First-principles data

## monoclinic ZrO₂ (space group P2₁/c), Cl_O-Nb_Zr associate, charge -1, spin 1/2, on the O site with 3 Zr at a mean 2.09 Å, about C1 symmetry, nucleus: Nb with 6 O at 2.12 to 2.34 Å and 1 Cl at 2.39 Å, part of the defect and with the most spin
PBEsol on HSE06 geometries results
remark: transition-metal guests' couplings missed their lab check; the orbital term is left out, and may be large
dipolar ⁹³Nb hyperfine coupling T (A∥ = A_iso + 2T): -70.5 MHz